{"compound": "B₃AsP₂", "space_group": "Cmc2₁", "system": "gap: HSE06, wavelength: 589, thickness: 500", "method": "r2SCAN with independent particles and HSE06's gap", "spread in the absorption edge across light polarizations [eV]": 0.36, "optical absorption coefficient α at 589 nm [per μm]": 0.07, "photovoltaic efficiency limit for an absorber thickness of 500 nm [%]": 2.6, "ε_∞ (IPA)": 8.47}
{"compound": "CaBi₇V₈O₃₂", "space_group": "P1", "system": "gap: HSE06, wavelength: 589, thickness: 500", "method": "r2SCAN with independent particles and HSE06's gap", "spread in the absorption edge across light polarizations [eV]": 0.05, "optical absorption coefficient α at 589 nm [per μm]": 2.14, "photovoltaic efficiency limit for an absorber thickness of 500 nm [%]": 28.2, "ε_∞ (IPA)": 5.88}